Calculated properties

## Ag8Ga7AlO16 in R-3m, rhombohedral
HSE06 results
V/N: 11.9 A^3/atom